La6IrSn2 (space group P-62m), (10-10) surface, 14.7 Å film
functional: HSE06
density of states within about 0.2 eV of the Fermi energy: 0.822 states/eV per atom

BeSiSb2 (space group I-42d)
functional: LAK
remark: doubtful: it includes the strain energy of another functional's geometry
enthalpy of formation: 0.07 eV per atom